Q: What does r2SCAN give for Mg8RhGe2 in C2/m?
A: The resistivity × MFP, worst axis is 56.1 ×10⁻¹⁶ Ω m².

Q: What does r2SCAN+rVV10 give for monoclinic C14H12MnN6O6 in #14?
A: The Curie-Weiss temperature θ_CW is -0.85 K.

Task: estimate the r2SCAN+rVV10 result for rhombohedral RbGeBr3 in #160.
Answer: average atomic basin volume of rubidium from Bader analysis 32.4 Å³, average atomic basin volume of germanium from Bader analysis 17.1 Å³ and average atomic basin volume of bromine from Bader analysis 39.5 Å³

Q: What does r2SCAN give for hexagonal HfMn6Ge6 in #191?
A: The fractional change in magnetic moment per fractional change in volume is 1.09 and the B is 146 GPa.

Task: estimate the r2SCAN shifted to the HSE06 gap result for orthorhombic IrPSe in #31.
Answer: computed offset of the absorption onset above the band gap 0.66 eV, energy at which direct absorption first reaches 10 per micrometre 2.54 eV, direct optical absorption coefficient α at λ = 589 nm 0.00 per μm and ideal solar cell efficiency for a 0.5 μm thick absorber with direct absorption only 11.7 %

Q: What does r2SCAN give for monoclinic La5Mg8Ge8 in #12?
A: The volume per atom is 24.2 Å³/atom.

Q: What does HSE06 give for monoclinic Li3Y2NpS6 in #12?
A: The computed energy gap is 1.95 eV.

Q: What does r2SCAN+rVV10 give for Na2CaMgSb2 in Pmc21?
A: The unsigned quadrupole coupling constant (QCC) of Mg is 4.01 MHz and the highest nuclear quadrupole resonance frequency of magnesium is 1.07 MHz.